Computed values

At the r2SCAN meta-GGA level, Co₂P (Fm3̄m) shows a shear modulus of 125 GPa, a Young's modulus of 320 GPa, a Poisson ratio of 0.28, a density of 7.43 g/cm³, a hydrostatic bulk modulus of 244 GPa and a universal anisotropy index of 0.36. When Co2P (Pnma) is measured, the density is 7.55 g/cm³ (theoretical density).

At the r2SCAN meta-GGA level, LaNb2Ru2 (I4/mmm) shows a shear modulus of 31.1 GPa, a Young's modulus of 86.8 GPa, a Poisson ratio of 0.40, a density of 8.39 g/cm³, a hydrostatic bulk modulus of 137 GPa and a universal anisotropy index of 1.2.

At the r2SCAN meta-GGA level, Y₂PtSi (Amm2) shows a shear modulus of 42.9 GPa, a Young's modulus of 112 GPa, a Poisson ratio of 0.31, a density of 7.46 g/cm³, a hydrostatic bulk modulus of 97.6 GPa and a universal anisotropy index of 0.51.

According to r2SCAN meta-GGA, TiCoC (P6̄2m) has a shear modulus of 175 GPa, a Young's modulus of 432 GPa, a Poisson ratio of 0.24, a density of 6.87 g/cm³, a hydrostatic bulk modulus of 275 GPa and a universal anisotropy index of 0.06.

According to r2SCAN meta-GGA, La₃CoGa (C2/m) has a shear modulus of 15.1 GPa, a Young's modulus of 40.3 GPa, a Poisson ratio of 0.33, a density of 6.70 g/cm³, a hydrostatic bulk modulus of 39.4 GPa and a universal anisotropy index of 0.99.

According to r2SCAN meta-GGA, D022 NbPd₃ (I4/mmm) has a shear modulus of 86.5 GPa, a Young's modulus of 229 GPa, a Poisson ratio of 0.32, a density of 11.2 g/cm³, a hydrostatic bulk modulus of 217 GPa and a universal anisotropy index of 0.69.

According to r2SCAN meta-GGA, ErMn₂Si₂ (I4/mmm) has a shear modulus of 89.8 GPa, a Young's modulus of 220 GPa, a Poisson ratio of 0.22, a density of 7.14 g/cm³, a hydrostatic bulk modulus of 133 GPa and a universal anisotropy index of 0.49.

At the r2SCAN+rVV10 level, Sr₃ZnGa (Cmcm) shows a shear modulus of 16.3 GPa, a Young's modulus of 39.8 GPa, a Poisson ratio of 0.22, a density of 3.95 g/cm³, a hydrostatic bulk modulus of 23.5 GPa and a universal anisotropy index of 0.23.

At the r2SCAN meta-GGA level, LaNi₃Ga₂ (P6/mmm) shows a shear modulus of 48.2 GPa, a Young's modulus of 128 GPa, a Poisson ratio of 0.33, a density of 8.10 g/cm³, a hydrostatic bulk modulus of 124 GPa and a universal anisotropy index of 0.03.

At the r2SCAN meta-GGA level, Rh5Te8 (P-3m1) shows a shear modulus of 31.2 GPa, a Young's modulus of 81.3 GPa, a Poisson ratio of 0.30, a density of 8.31 g/cm³, a hydrostatic bulk modulus of 67.4 GPa and a universal anisotropy index of 0.30.

At the r2SCAN+rVV10 level, Gd₂NBr₃ (P1̄) shows a shear modulus of 14.5 GPa, a Young's modulus of 38.4 GPa, a Poisson ratio of 0.32, a density of 5.97 g/cm³, a hydrostatic bulk modulus of 34.7 GPa and a universal anisotropy index of 3.7.

According to r2SCAN meta-GGA, Zn₂GeSe₄ (I4̄2m) has a shear modulus of 23.8 GPa, a Young's modulus of 59.7 GPa, a Poisson ratio of 0.26, a density of 5.02 g/cm³, a hydrostatic bulk modulus of 40.4 GPa and a universal anisotropy index of 1.1.

According to r2SCAN meta-GGA, TaZn₅ (Cmmm) has a shear modulus of 63.1 GPa, a Young's modulus of 162 GPa, a Poisson ratio of 0.28, a density of 9.65 g/cm³, a hydrostatic bulk modulus of 123 GPa and a universal anisotropy index of 0.55.

At the r2SCAN meta-GGA level, YFeRuP₂ (I4̄m2) shows a shear modulus of 109 GPa, a Young's modulus of 267 GPa, a Poisson ratio of 0.22, a density of 6.95 g/cm³, a hydrostatic bulk modulus of 156 GPa and a universal anisotropy index of 0.31.

At the r2SCAN meta-GGA level, Nb3Cl7 (Cmce) shows a shear modulus of 16.9 GPa, a Young's modulus of 39.8 GPa, a Poisson ratio of 0.18, a density of 3.68 g/cm³, a hydrostatic bulk modulus of 18.2 GPa and a universal anisotropy index of 0.95. Measurements on it find a density of 3.78 g/cm³.

At the r2SCAN meta-GGA level, Sc₉HfAl₂ (P4/mmm) shows a shear modulus of 38.2 GPa, a Young's modulus of 95.8 GPa, a Poisson ratio of 0.26, a density of 3.90 g/cm³, a hydrostatic bulk modulus of 65.2 GPa and a universal anisotropy index of 1.1.

According to r2SCAN meta-GGA, YHfGe₄ (Amm2) has a shear modulus of 66.9 GPa, a Young's modulus of 163 GPa, a Poisson ratio of 0.22, a density of 7.91 g/cm³, a hydrostatic bulk modulus of 96.0 GPa and a universal anisotropy index of 0.40.

At the r2SCAN meta-GGA level, Sc₂O₂S (P6₃/mmc) shows a shear modulus of 74.9 GPa, a Young's modulus of 193 GPa, a Poisson ratio of 0.29, a density of 3.78 g/cm³, a hydrostatic bulk modulus of 151 GPa and a universal anisotropy index of 0.10.

At the r2SCAN+U level, ZnScMo₃O₈ (Cc) shows a shear modulus of 48.7 GPa, a Young's modulus of 132 GPa, a Poisson ratio of 0.35, a density of 5.54 g/cm³, a hydrostatic bulk modulus of 148 GPa and a universal anisotropy index of 0.07.

According to r2SCAN meta-GGA, Mg3PtAg2 (P-3m1) has a shear modulus of 34.5 GPa, a Young's modulus of 91.5 GPa, a Poisson ratio of 0.33, a density of 7.85 g/cm³, a hydrostatic bulk modulus of 88.2 GPa and a universal anisotropy index of 2.8.

At the r2SCAN meta-GGA level, Ti₄V₃Mo₄ (C2/m) shows a shear modulus of 58.5 GPa, a Young's modulus of 156 GPa, a Poisson ratio of 0.34, a density of 7.15 g/cm³, a hydrostatic bulk modulus of 158 GPa and a universal anisotropy index of 0.53.

According to r2SCAN+rVV10, SrSn3S4 (Pm) has a shear modulus of 23.0 GPa, a Young's modulus of 58.3 GPa, a Poisson ratio of 0.27, a density of 4.84 g/cm³, a hydrostatic bulk modulus of 40.8 GPa and a universal anisotropy index of 1.6.

According to r2SCAN meta-GGA, V₂Ru₃In (P4/mmm) has a shear modulus of 91.3 GPa, a Young's modulus of 239 GPa, a Poisson ratio of 0.31, a density of 9.95 g/cm³, a hydrostatic bulk modulus of 207 GPa and a universal anisotropy index of 0.33.

At the r2SCAN meta-GGA level, Sr₃PdZn (P2₁/m) shows a shear modulus of 9.6 GPa, a Young's modulus of 25.2 GPa, a Poisson ratio of 0.31, a density of 4.14 g/cm³, a hydrostatic bulk modulus of 21.1 GPa and a universal anisotropy index of 2.0.

According to r2SCAN meta-GGA, NiPt₃Cu₂ (P4/mmm) has a shear modulus of 75.4 GPa, a Young's modulus of 203 GPa, a Poisson ratio of 0.35, a density of 16 g/cm³, a hydrostatic bulk modulus of 218 GPa and a universal anisotropy index of 0.81.

At the r2SCAN+U level, MgCoSnO₄ (Imma) shows a shear modulus of 65.5 GPa, a Young's modulus of 172 GPa, a Poisson ratio of 0.31, a density of 5.40 g/cm³, a hydrostatic bulk modulus of 152 GPa and a universal anisotropy index of 0.60.

At the r2SCAN meta-GGA level, PdZnAl4 (I41/amd) shows a shear modulus of 48.8 GPa, a Young's modulus of 126 GPa, a Poisson ratio of 0.29, a density of 4.52 g/cm³, a hydrostatic bulk modulus of 100 GPa and a universal anisotropy index of 0.30.

According to r2SCAN+rVV10, Na3CuSnSe4 (P21/c) has a shear modulus of 12.6 GPa, a Young's modulus of 33.1 GPa, a Poisson ratio of 0.31, a density of 4.24 g/cm³, a hydrostatic bulk modulus of 28.2 GPa and a universal anisotropy index of 0.44. Experiment gives Na3CuSnSe4 (phase not stated) a density of 4.148 g/cm³ (single crystal, calculated from X-ray cell).

According to r2SCAN meta-GGA, Zn2P2O7 (P-1) has a shear modulus of 46.4 GPa, a Young's modulus of 119 GPa, a Poisson ratio of 0.28, a density of 4.16 g/cm³, a hydrostatic bulk modulus of 62.5 GPa and a universal anisotropy index of 3.4. Experiment gives Zn2P2O7 (α, C2/c) a density of 4.13 g/cm³ (single crystal, X-ray density, X-ray diffraction).

At the r2SCAN meta-GGA level, CaLaCuAg (F4̄3m) shows a shear modulus of 21.5 GPa, a Young's modulus of 56.4 GPa, a Poisson ratio of 0.32, a density of 5.87 g/cm³, a hydrostatic bulk modulus of 50.9 GPa and a universal anisotropy index of 0.08.

At the r2SCAN meta-GGA level, ordered Mg₀.₅Zn₀.₅Ga (Pnma) shows a shear modulus of 27.3 GPa, a Young's modulus of 72.1 GPa, a Poisson ratio of 0.32, a density of 5.51 g/cm³, a hydrostatic bulk modulus of 66.3 GPa and a universal anisotropy index of 0.46.

According to r2SCAN meta-GGA, TiNbRu2 (Fm-3m) has a shear modulus of 81.3 GPa, a Young's modulus of 219 GPa, a Poisson ratio of 0.35, a density of 9.42 g/cm³, a hydrostatic bulk modulus of 240 GPa and a universal anisotropy index of 0.02.